{"compound": "cubic Sc6Al2O", "space_group": "Fm-3m, #225", "system": "Se replacing O (SeO), 1 in 4", "method": "hybrid DFT (HSE06)", "remark": "doubtful: it includes the strain energy of another functional's geometry", "energy of substitution [eV]": 4.49}
{"compound": "tetragonal MoNiCu2", "space_group": "P4mm, #99", "system": "Zn replacing Ni (ZnNi), 1 in 8", "method": "DFT (PBEsol)", "energy of substitution [eV]": -0.02}
{"compound": "tetragonal zircon BiVO4", "space_group": "I41/amd", "system": "Cd substituting for Bi, 1 in 6", "method": "WC", "remark": "doubtful: it includes the strain energy of another functional's geometry", "energy of substitution [eV]": 2.61}
{"compound": "monoclinic Sr7In3O2", "space_group": "P2/m, #10", "system": "Sn replacing In (SnIn) (next to 2 In and 10 Sr), 1 in 6", "method": "hybrid DFT (HSE06)", "energy of substitution [eV]": -0.54}
{"compound": "Ca3TlN", "space_group": "Pm-3m", "system": "Pb substituting for Ca, 1 in 24", "method": "DFT (PBEsol)", "remark": "doubtful", "energy of substitution [eV]": 1.14}
{"compound": "monoclinic Si", "space_group": "P2_1/m, #11", "system": "C on a lattice site (CSi) (site 6 of 9), 1 in 36", "method": "DFT (r2SCAN)", "energy of substitution [eV]": 1.63}
{"compound": "rhombohedral InBiTe2", "space_group": "R3m, #160", "system": "Cd replacing In (CdIn), 1 in 7", "method": "DFT (PBEsol)", "energy of substitution [eV]": 0.38}
{"compound": "rhombohedral Sc4PtPd2Zn", "space_group": "R-3m, #166", "system": "Ta replacing Sc (TaSc) (14-fold site), 1 in 16", "method": "MACE-MPA-0 (machine-learned potential)", "energy of substitution [eV]": 1.77}
{"compound": "2H-TaS2", "space_group": "P63/mmc", "system": "Ge substituting for S, 1 in 16", "method": "PET-OMAD-S (machine-learned potential)", "remark": "doubtful: it includes the strain energy of another functional's geometry", "energy of substitution [eV]": 2.75}
{"compound": "hexagonal BaAuCu", "space_group": "P-6m2, #187", "system": "Cd replacing Au (CdAu), 1 in 8", "method": "SG4", "remark": "doubtful: it includes the strain energy of another functional's geometry", "energy of substitution [eV]": 0.85}
{"compound": "tetragonal BaYIn2", "space_group": "P4/mmm, #123", "system": "Sr replacing Ba (SrBa), 1 in 8", "method": "PET-OMat-S (machine-learned potential)", "energy of substitution [eV]": 0.02}
{"compound": "cubic Mg3HgS4", "space_group": "P-43m, #215", "system": "Bi replacing Mg (BiMg), 1 in 12", "method": "DFT (PBEsol)", "energy of substitution [eV]": 3.98}
{"compound": "delafossite PtCoO2", "system": "Li replacing Co (LiCo), 1 in 7", "method": "DFT (r2SCAN)", "energy of substitution [eV]": -0.60}
{"compound": "tetragonal Ge7Si3", "space_group": "I-4m2, #119", "system": "Ga replacing Ge (GaGe) (site 3 of 4), 1 in 21", "method": "r²SCAN+rVV10", "remark": "doubtful: it includes the strain energy of another functional's geometry", "energy of substitution [eV]": 0.29}
{"compound": "Ag3CuIn4Te8", "space_group": "P-4", "system": "Tl substituting for In (site 2 of 3), 1 in 8", "method": "AM05", "remark": "doubtful: it includes the strain energy of another functional's geometry", "energy of substitution [eV]": 0.62}
{"compound": "InSbSe", "system": "Te substituting for Sb (site 2 of 2) in a sheet, 1 in 12", "method": "SG4", "remark": "doubtful: it includes the strain energy of another functional's geometry", "energy of substitution [eV]": 0.51}